DFT results

1. TiSb2 [I4/mcm]: DFT-r2SCAN (remark: doubtful: it includes the strain energy of another functional's geometry) E_form -0.41 eV per atom
2. cubic ordered AlAs0.75P0.25 [No. 215]: WC (remark: doubtful: it includes the strain energy of another functional's geometry) E_form -0.50 eV per atom
3. trigonal MgGeN2 [No. 156]: PBEsol+SOC (remark: doubtful: it includes the strain energy of another functional's geometry) E_form -0.47 eV per atom
4. trigonal Hf3CN2 [No. 164]: DFT-r2SCAN E_form -1.69 eV per atom
5. hexagonal LaCuSi [No. 194]: PET-OMAD-S (machine-learned potential) (remark: doubtful: it relaxed to a cell whose proportions differ from the given one's by over 8%) E_form -0.60 eV per atom
6. tetragonal NbMoGe4 [No. 123]: DFT-r2SCAN E_form -0.17 eV per atom
7. trigonal HfWC [No. 156]: DFT-r2SCAN E_form -0.49 eV per atom
8. tetragonal Zr2Ir [No. 140]: MACE-MPA-0 (machine-learned potential) E_form -0.66 eV per atom
9. cubic YC6 [No. 221]: DFT-PBEsol E_form 2.00 eV per atom
10. CsCl-type RuSi [No. 221]: PW91 E_form -0.58 eV per atom; vs expt.: RuSi (phase not stated): formation enthalpy = -67 kJ/mol (298 K)
11. tetragonal TiAgRu2 [No. 119]: DFT-PBEsol E_form 0.06 eV per atom
12. cubic Cu3Rh [No. 221]: DFT-PBEsol E_form 0.06 eV per atom